| formula | space group | case | method | remark | result |
|---|---|---|---|---|---|
| ZnNiPtHf | I-4m2 | - | DFT-r2SCAN | - | electronic density of states near the Fermi level (within about 0.4 eV) 0.438 states/eV per atom |
| Zn3Ir3Mg2 | Amm2 | - | vdW-DF2 | - | electronic density of states near the Fermi level (within about 0.4 eV) 0.527 states/eV per atom |
| ordered FeGa0.25Al0.75 | Pmmm | - | MS1 | doubtful: the cells may be in different spin or electronic states, so their differences needn't come from the stated change | electronic density of states near the Fermi level (within about 0.4 eV) 0.477 states/eV per atom; near-EF spin polarization -47.16 %; maximum atom-resolved spin moment 0.942 μB |
| Sc8PdCu2 | C2/m | Ag substituting for Cu, 25% Ag | DFT-PBEsol | - | electronic density of states near the Fermi level (within about 0.4 eV) 1.014 states/eV per atom |
| Ni10Pd4CoFe | C2/m | - | MVS | - | electronic density of states near the Fermi level (within about 0.4 eV) 1.136 states/eV per atom; near-EF spin polarization -73.57 %; maximum atom-resolved spin moment 3.050 μB |
| ordered ZrPdAgIn0.5Al0.5 | P-4m2 | - | DFT-HSE06 | - | electronic density of states near the Fermi level (within about 0.4 eV) 0.326 states/eV per atom |
| Ru2Si | Pnma | - | rev-vdW-DF2 | - | electronic density of states near the Fermi level (within about 0.4 eV) 0.785 states/eV per atom |
| Zr2Ir2NiCuAl2 | P-4m2 | - | HSEsol | - | electronic density of states near the Fermi level (within about 0.4 eV) 0.496 states/eV per atom; arithmetic mean of the Voigt and Reuss shear moduli 38.16 GPa; Young's modulus (Voigt–Reuss–Hill average) 107.5 GPa; second-order elastic constant C11 244.9 GPa; second-order elastic constant C12 163.2 GPa; second-order elastic constant C13 180.9 GPa |
| VNaCs2I6 | P-3m1 | neutral native Na interstitial, supercell of 30 atoms | DFT-r2SCAN | doubtful: the cells may be in different spin or electronic states, so their differences needn't come from the stated change | electronic density of states near the Fermi level (within about 0.4 eV) 0.172 states/eV per atom |
| AlRhIrW | I4/mmm | - | DFT-HSE06 | - | electronic density of states near the Fermi level (within about 0.4 eV) 0.193 states/eV per atom; arithmetic mean of the Voigt and Reuss shear moduli 175.5 GPa; Young's modulus (Voigt–Reuss–Hill average) 438.9 GPa; highest Γ-point phonon frequency of the simulation cell 382.7 1/cm; formation energy referenced to the P4/mmm phases of WRh2Al and WIr2Al -8.549 meV per atom; ν_VRH 0.250 |
| CoAuSn2 | P-3m1 | Fe substituting for Co, 1 in 9 | r2SCAN+rVV10 | - | electronic density of states near the Fermi level (within about 0.4 eV) 0.544 states/eV per atom; near-EF spin polarization 0.45 %; maximum atom-resolved spin moment 2.531 μB |
| AlNb4C2P | P-6m2 | neutral Al antisite on the Nb site (site 1 of 2), supercell of 32 atoms | v2-sregTM | - | electronic density of states near the Fermi level (within about 0.4 eV) 0.386 states/eV per atom |
| CuSrGe | P4/nmm | neutral native Ge interstitial, supercell of 24 atoms | r2SCAN+SOC | - | electronic density of states near the Fermi level (within about 0.4 eV) 0.384 states/eV per atom |
| NpOSe | P4/nmm | As-for-Se substitution, 1 out of 8 | MS-PBEl | doubtful | electronic density of states near the Fermi level (within about 0.4 eV) 0.829 states/eV per atom; near-EF spin polarization 91.54 % |
| SrMg4Zn | Pmma | - | rev-vdW-DF2 | - | electronic density of states near the Fermi level (within about 0.4 eV) 0.498 states/eV per atom |
| Cu2SiTe4 | I-42m | I substituting for Te, 3.12% I | DFT-r2SCAN | - | electronic density of states near the Fermi level (within about 0.4 eV) 0.598 states/eV per atom |
| AlAuCa | Pnma | neutral Au antisite on the Ca site, supercell of 24 atoms | DFT-PBEsol | - | electronic density of states near the Fermi level (within about 0.4 eV) 0.431 states/eV per atom |
| MoTaS3Se | P-3m1 | neutral Se antisite on the S site (site 3 of 3), supercell of 36 atoms | optB88-vdW | - | electronic density of states near the Fermi level (within about 0.4 eV) 0.335 states/eV per atom |
| VNiP | P-62m | - | DFT (LDA) | - | electronic density of states near the Fermi level (within about 0.4 eV) 0.941 states/eV per atom |
| InNbTi2 | Fm-3m | - | r2SCAN+SOC | - | electronic density of states near the Fermi level (within about 0.4 eV) 0.914 states/eV per atom |
| Ni3NbCa2As4 | P-4m2 | - | optPBE-vdW | - | electronic density of states near the Fermi level (within about 0.4 eV) 0.499 states/eV per atom |
| CaLa2CrO6 | R-3 | - | DFT (LDA) | - | electronic density of states near the Fermi level (within about 0.4 eV) 0.370 states/eV per atom; near-EF spin polarization 100 %; maximum atom-resolved spin moment 2.006 μB |
| IrBa3NaO6 | R-3c | - | DFT-r2SCAN | - | electronic density of states near the Fermi level (within about 0.4 eV) 0.328 states/eV per atom; near-EF spin polarization -94.63 %; maximum atom-resolved spin moment 0.955 μB |
| SnNbTi2 | Ama2 | neutral Ti monovacancy (site 1 of 2), supercell of 32 atoms | DFT-r2SCAN | - | electronic density of states near the Fermi level (within about 0.4 eV) 1.183 states/eV per atom |